DFT results

crystal, symmetry, theory, energy of mixing from RbScSbH and RbAlSbH in the P3m1 structure [meV/atom]
Rb₃Sc₂AlSb₃H₃, R3, DFT (LDA), 17.40